{"formula": "amorphous In-Zn-O with In:Zn = 2:1", "case": "Zn atom (bonded to 4 O; 3.83 Å from the defect) at interstitial H (charge -1; as a hydroxyl; nearest metals Zn at 2.5 Å, Zn at 2.6 Å, Zn at 2.6 Å, In at 2.7 Å and In at 2.8 Å)", "xc": "r2SCAN", "remark": "not checked against measurements; a learned potential made the glass; it may ionize in a larger cell; metals trap two of the electrons, and in HSE06 such forms are almost never as stable as charge +1; without the cell's charged background, about 0.2 eV higher per unit of positive charge; with the core hole its sign may differ", "initial-state Zn 1s core-level binding energy shift relative to the Zn average in the defect-free film [eV]": 0.34, "initial-state contribution to the Zn 1s binding energy shift, referenced to the same atom with no defect present [eV]": -0.19}